Computed values

According to DD-r²SCAN, a Si–O defect pair (Si(C)–O(i)) in 4H-SiC (minimum-energy configuration at every charge state) (remark: not checked against measurements) has a relaxation volume of the defect with charge 0 of 22.8 Å³, a dE_f/dε for biaxial strain in the (001) plane, tension positive, q = 0 of -659 meV/%, a strain derivative of the defect formation energy for uniaxial stress along [100] (tensile strain positive), charge state 0, minimum over defect orientations of -326 meV/% and a strain derivative of the defect formation energy for uniaxial stress along [100] (tensile strain positive), charge state 0, maximum over defect orientations of -179 meV/%.

According to r²SCAN+rVV10, Ru on the Cd site (RuCd) in zinc blende CdTe has a Bader charge of the Ru atom in charge state +2 of 0.16 e, a Bader charge of the Ru atom in charge state +1 of 0.18 e, a Bader charge of the Ru atom in charge state 0 of 0.17 e and a Bader charge of the Ru atom in charge state -1 of 0.14 e.

According to r²SCAN+rVV10//rev-vdW-DF2, the Ir(acac)3* → Ir(CH3C(O)CC(CH3)O)(acac)2* + H* step on iridium (211) bearing 4.4 adsorbed Al atoms per nm² (1.82 nm² cell, acac: acetylacetonate) (remark: the same calculation in rev-vdW-DF2 missed its lab check on clean surfaces' barriers; the clean surface was searched harder than the layer) has an ETS(covered) − ETS(clean), both relative to the gas phase of 0.12 eV.

At the r2SCAN meta-GGA level, a Zn atom (with a share of the trapped electrons; neighbours O at 1.95, 2.00 and 2.27 Å; nearest metal Ga at 2.35 Å; 2.57 Å from the defect) at interstitial H (charge -1; as a hydroxyl; nearest metals Zn at 2.6 Å, In at 2.7 Å, Ga at 3.4 Å, Ga at 3.5 Å and Zn at 3.6 Å) in low-density amorphous InGaZnO4 (5.24 g/cm³) (remark: such values missed their lab check; a learned potential made the glass; metals trap two of the electrons, and in HSE06 such forms are almost never as stable as charge +1; includes a lasting rearrangement of the glass) shows a ⁶⁷Zn NQCC (C_Q) of -29.3 MHz and an EFG tensor asymmetry of 0.89.

At the r²SCAN on r²SCAN+rVV10 geometries level, a P atom (bonded to 3 H, and to Zr of the surface) of intact adsorbed PH3 on ZrO2(-111) (monoclinic, hydroxylated, bridging OH at 4.5 nm⁻²) (areal coverage of 0.75 per square nanometer) shows a ground-state Bader charge of P of 1.44 e, an atoms-in-molecules (AIM) charge on P with the core vacancy present and its charge counted of 0.33 e and an adsorbate's uptake of Bader electrons in response to core ionisation (overstates the charge transfer) of 0.17.

According to rev-vdW-DF2, H elimination from adsorbed cyclo[C(CHCH2)CHCHCHCH] to adsorbed cyclo[C(CHCH)CHCHCHCH] plus adsorbed H on the Al-terminated Ni2Al3(10-11) surface (remark: not checked against measurements) has a ΔrE for separately adsorbed species of 0.35 eV.

At the r2SCAN meta-GGA level, an O atom (bonded to 3 Ga; 3.51 Å from the defect) at an O vacancy (charge 0; the missing O was bonded to 2 Ga and 1 Zn; nearest metals Ga at 1.4 Å, Ga at 1.7 Å, Zn at 2.3 Å, Ga at 3.1 Å and Ga at 3.1 Å) in amorphous Ga-Zn oxide (Ga:Zn = 2:1) (remark: such values missed their lab check; a learned potential made the glass) shows a ¹⁷O quadrupole coupling C_Q (eQV_zz/h) of 5.63 MHz and an EFG tensor asymmetry of 0.38.

According to ωB97M-V//ωB97X-D3(BJ), the gas-phase dissociative ionization e⁻ + Ti(SMe)4 → Ti(SMe)3 + SMe⁺ (rearranged) + 2 e⁻ (remark: not checked against measurements; far from the other functionals) has a thermochemical threshold at 0 K of 10.61 eV.

At the rev-vdW-DF2 level, an ordered monolayer of the amine C4H11N (R-NH2 → RNH2*, R = butyl) on bare Au(111) (5.49 molecules per nm², 2 per cell) (remark: not checked against measurements; without the herringbone reconstruction; not every molecule is bonded to the surface) shows a grafting energy per molecule from the vapour onto the ungrafted surface (favourable when negative) of -0.88 eV and a ΔE_rxn per unit area (vs uncoated surface + gas, negative if exothermic) of -4.8 eV/nm².

At the r²SCAN molecular dynamics level, the recoil ejection of HfF from the surface of (001) face of monoclinic HfO2, reconstructed while bare and then modified by replacing O with 2 F at 11.4 per nm² (HfF with its bridging ligands kicked collectively along the outward normal, 2 Hf–O + 4 Hf–F + 1 F–Hf bonds to the surface, Hf depth 1.22 Å below the top atom, cell area 1.06 nm², 0 K) (remark: not checked against measurements; may be off, as the trajectory didn't conserve energy well; it passes close to another atom; the threshold for a recoil of one of its atoms alone could be quite different) shows a threshold recoil energy for ejection of Hf as HfF4 of 19.8 eV.

At the r2SCAN meta-GGA level, a S–vacancy defect pair (SN–VGa) in wurtzite GaN (minimum-energy configuration at every charge state) (remark: the spin is unsure; not checked against measurements) shows a ΔV_rel (q = +1, EF = EV) of 9.9 Å³, a relaxation volume for q = +1, EF at the CBM of 15.6 Å³, a change in formation energy per unit tensile biaxial strain in the (001) plane for charge state +1 with the Fermi level at the valence band maximum of -281 meV/% and a formation energy change per unit tensile strain under [100] uniaxial stress, q = +1, EF at the valence band maximum of -95 meV/%.

According to r²SCAN+rVV10, GeH4 on the bare (110) surface of rutile TiO2 (coverage 0.87 × 10¹⁴ cm⁻², molecular state) (remark: at best metastable, as a reacted form is lower in r2SCAN+rVV10) has a Bader charge on the adsorbate (net, positive for electron loss) of 0.06 e and an adsorbate-induced shift of the vacuum level of -0.44 eV.

According to r²SCAN+rVV10, the reaction Se-Se + H2O → Se-OH + H-Se of one molecule with one Se-Se bond in amorphous As2Se3 (at one 2.46 Å bond picked for a low transition state, with the attacked Se bonded to 1 As and 1 Se, and the leaving Se to 1 As and 1 Se at an angle of 80° to the bond) (remark: this method missed its lab check on reaction energies; a learned potential made the glass) has a reaction energy ΔE referenced to the isolated molecule and the bare glass, negative if favorable of 1.02 eV.

At the r²SCAN on HSE06 geometries level, Zr on Al's site next to a vacancy of Al in wurtzite AlN (P63mc) (charge +1, spin 3/2, about Cs symmetry, nucleus: Al with 4 N at 1.87 to 1.88 Å, 1.87 Å from the atom with the most spin, mean of 2 alike) (remark: the ground state is unsure) shows a net spin within the atom's Voronoi cell of -0.002 electrons.

At the r2SCAN meta-GGA level, vacancy-mediated Zn diffusion in Zr (No. 194) (Zr-site substitutional–vacancy pair, vacancy also on the Zr site) (remark: not checked against measurements) shows a migration energy in the (001) plane of 0.90 eV, an upper limit on the migration energy for diffusion in all three dimensions of 1.00 eV, a highest saddle-point energy for solute jumps, relative to the most stable solute–vacancy pair of 0.90 eV and a solute–vacancy binding enthalpy at 0 K (positive when the pair is bound) of 0.04 eV.

According to ωB97X-D3(BJ), gaseous Sn(NH2)3Cl has a permanent dipole moment of 0.44 D.

According to HSE06 on r²SCAN geometries, Sb_P at the In core of the 30° Shockley partial dislocation in InP (No. 216) (Burgers vector 1/6⟨112⟩, line along ⟨110⟩, glide plane (111), core structure: glide set, with its core atoms paired along the line, one defect per 16.7 Å of line) (remark: the same calculation in r2SCAN missed its lab check in Si) has a defect–dislocation interaction energy at defect charge q = 0, with attraction counted as positive of 0.33 eV.

At the r²SCAN+rVV10 level, Hf0.25Zr0.75O2 (Pca2₁) doped with Ti at 6.25% of the cation sublattice (zero external stress, one special quasi-random Zr23Hf7Ti2O64 cell, domain-wall-free switching with interchange of the spacer and polar layers) (remark: not checked against measurements; another path to the same state is lower) shows a ferroelectric switching energy barrier of 78.4 meV per formula unit.

According to HSE06 on r²SCAN geometries, the nearest metal to an H on metal at an O vacancy holding one H (charge -1; with two electrons trapped on metals) in amorphous mixed oxide of indium, gallium and zinc in the atomic proportions 4:1:1 (remark: such values missed their lab check, which had only other elements; a learned potential made the glass; most sites may ionize in a larger cell; some sites aren't minima in HSE06; some sites include a lasting rearrangement of the glass; most sites are probably less stable than at charge +1) has a 13-site mean of the magnitude of C_Q = eQV_zz/h for In-115 where the atom in question is In of 284 MHz, a minimum magnitude of the ¹¹⁵In quadrupolar coupling constant C_Q over 13 In sites of 97 MHz, an upper end of the range of ¹¹⁵In C_Q magnitudes at 13 indium sites of 475 MHz, a standard deviation (1σ) of the magnitude of the ¹¹⁵In quadrupolar coupling constant C_Q over 13 In sites of 121 MHz, a mean ¹¹⁵In abs(C_Q), 4 sites bonded to 4 O and 1 H of 312 MHz and a mean ¹¹⁵In abs(C_Q), 8 sites bonded to 5 O and 1 H of 254 MHz.

According to harmonic transition-state theory on rev-vdW-DF2, the dissociation step *HCOOH → *HCO + *OH on F/Mo(321) with 10.8 F atoms per nm² already on the surface (surface cell area 1.11 nm²) (remark: this method missed its lab check on clean surfaces' barriers; any barrier to entering the layer is left out) has a decadic logarithm of the reactive sticking coefficient at 300 °C in the absence of blocking by the layer of -3.1.

At the PBE0-D3(BJ)//ωB97X-D3(BJ) level, the entrance-channel complex of the gas-phase AlH(CH3)2 + H2O2 → AlH(CH3)(OOH) + CH4 protolysis (spin singlet) (remark: not checked against measurements) shows a relative enthalpy at 298 K (vs. separated reactants) of -75.6 kJ/mol.

At the rev-vdW-DF2 level, an ordered monolayer of the aminosilane C10H17NSi (O-H* + R-SiMe2(NMe2) → O-SiMe2R* + HNMe2, R = phenyl) on Si(111), with one OH on each top Si atom (2.61 molecules per square nanometre, with 2 in the computational cell) shows an average number of bonds formed with the substrate of 1 per molecule and a mean bond length between adsorbate Si and surface O of 1.69 Å.

According to RPBE//rev-vdW-DF2, the reaction Rh(EtCp)(cod)* + O* → Rh(cyclo[C(CHCH3)CHCHCHCH])(cod)* + OH* on Rh(111) precovered with 7.6 O per nm² (1.57 nm² cell, cod: 1,5-cyclooctadiene) (remark: includes a transfer of charge that depends on the cell, and is probably overstated; the layer has a lower arrangement that the search missed; the search may have missed a lower arrangement of the layer; a lower minimum lies just before the saddle) has an ETS − EIS, with the reactants adsorbed separately as the initial state of 0.97 eV.

According to LC-ωPBE-D3(BJ)/SMD//B3LYP-D4, Si-Si bond cleavage in SiH(SiH3)2-SiH3 (a cluster model of silicon) by OH⁻ in aqueous solution (associative pathway, 2 additional explicit waters, etchant concentration 1 mol/L) (remark: this method missed its lab check) has a ΔGRC relative to isolated reactants (T = 25 °C) of 30.9 kJ/mol, a ΔG_TS1 relative to the sum of the isolated reactants (Si–O bond making, T = 25 °C) of 45.8 kJ/mol, a ΔG for forming the first intermediate, an adduct, from the separate reactants at 25 °C of 32.8 kJ/mol, a ΔG(TS2, Si–Si cleavage) vs. separated reactants at 25 °C of 66.5 kJ/mol, a ΔG(IM2) relative to isolated reactants (bond cleaved, new group on central atom, T = 25 °C) of 54.8 kJ/mol and a TS3 free energy referenced to the free reactants (H transfer, 25 °C) of 53.6 kJ/mol.